Calculated properties

Σ61 (650)[001] symmetric tilt grain boundary in fcc Al
functional: r²SCAN
smallest distance between two Al atoms: 2.54 angstrom

single N-for-O substitution in an amorphous oxide with cation composition In:Ga:Zn = 10:1:1, O site originally coordinated by four In atoms at 2.11, 2.18, 2.20 and 2.44 Å
functional: HSE06 (relaxed in HSE06)
remark: a learned potential made the glass; not checked against measurements, and a related check on crystals missed; the RPA puts such levels lower in energy; one site in one model
E_CBM - E(+1/-1): 0.16 eV